DFT results

Q: What does DFT-PBEsol give for Bi2Al4O9 (Pbam) (+2% biaxial strain in the (001) plane, other dimensions held)?
A: The mean distance to the nearest neighbour is 1.868 Å, the shortest distance from O to its first shell of neighbours is 1.755 Å and the longest distance from O to its first shell of neighbours is 2.161 Å.

Task: estimate the DFT-PBEsol result for lithium iron nitride (Ibam) (uniaxial ε_[010] = +1%, ε<sub>⊥</sub> = 0).
Answer: mean distance to the nearest neighbour 1.979 Å, shortest distance from N to its first shell of neighbours 1.891 Å and longest distance from N to its first shell of neighbours 2.151 Å

Q: What does DFT-PBEsol give for PbSrRu2O6 (Fm-3m) (on the lattice of BaSrRu2O6)?
A: The mean distance to the nearest neighbour is 2.136 Å and the mean distance from the Pb site to its 12 nearest neighbours is 2.790 Å.

Task: estimate the DFT-r2SCAN result for Ti2VTa2C5 (R-3m) (+1.5% biaxial strain in the (0001) plane, other dimensions held).
Answer: mean distance to the nearest neighbour 2.188 Å, shortest distance from C to its first shell of neighbours 2.150 Å and longest distance from C to its first shell of neighbours 2.230 Å

Q: What does DFT-PBE give for ZnCu<sub>4</sub> (P-6m2) (+3.6% [0001]/[11-20] shear strain)?
A: The mean distance to the nearest neighbour is 2.545 Å, the shortest distance from Zn to its first shell of neighbours is 2.587 Å and the longest distance from Zn to its first shell of neighbours is 2.672 Å.

Task: estimate the DFT-PBE result for Cu2BiSb (P-6m2) (-3% biaxial strain in the (0001) plane, other dimensions held).
Answer: mean distance to the nearest neighbour 2.616 Å, shortest distance from Sb to its first shell of neighbours 2.717 Å and longest distance from Sb to its first shell of neighbours 2.717 Å

Q: What does DFT-PBEsol give for Sn3SiO8 (P2) (on the lattice of Sn3GeO8)?
A: The mean distance to the nearest neighbour is 1.925 Å and the mean distance from the Si site to its 6 nearest neighbours is 1.853 Å.

Q: What does DFT-PBE give for PbSi<sub>4</sub>C<sub>4</sub>Sn (P3m1) (using the GeSi<sub>4</sub>C<sub>4</sub>Sn cell parameters)?
A: The mean distance to the nearest neighbour is 1.945 Å and the mean distance from the Pb site to its 4 nearest neighbours is 2.669 Å.

Q: What does DFT-PBE give for RuCaO<sub>2</sub>Se (P4/mmm) (using the CaRuO<sub>2</sub>S cell parameters)?
A: The mean distance to the nearest neighbour is 2.213 Å and the mean distance from the Se site to its 6 nearest neighbours is 2.665 Å.

Q: What does DFT-PBEsol give for Ag5Cl4Br (C2/m) (+3% biaxial strain in the (001) plane, other dimensions held)?
A: The mean distance to the nearest neighbour is 2.716 Å, the shortest distance from Br to its first shell of neighbours is 2.801 Å and the longest distance from Br to its first shell of neighbours is 2.882 Å.

Q: What does DFT (LDA) give for a 2D sheet of WSn<sub>3</sub>S<sub>4</sub>Se<sub>4</sub>?
A: The mean distance to the nearest neighbour is 2.506 Å, the height between the outermost atoms is 3.526 Å, the lattice constant a is 7.276 Å and the mean distance from the Sn site to its 6 nearest neighbours is 2.741 Å.

Q: What does DFT-PBEsol give for In2PSb (R3m) (on the lattice of In2AsSb)?
A: The mean distance to the nearest neighbour is 2.659 Å and the mean distance from the P site to its 4 nearest neighbours is 2.658 Å.